Computed values

| crystal | system | functional | remark | ¹⁷O C_Q [MHz] | electric-field-gradient (EFG) asymmetry η |
|---|---|---|---|---|---|
| low-density a-InGaZnO4 model with ρ = 5.24 g·cm⁻³ | O atom (bonded to 1 Ga and 2 Zn; 3.47 Å from the defect) at an O vacancy (charge 0; the missing O was bonded to 1 In, 2 Ga and 1 Zn; nearest metals Zn at 1.7 Å, Ga at 1.8 Å, Ga at 1.9 Å, In at 2.5 Å and Zn at 3.7 Å) | DFT-r2SCAN | such values missed their lab check; a learned potential made the glass | 3.89 | 0.56 |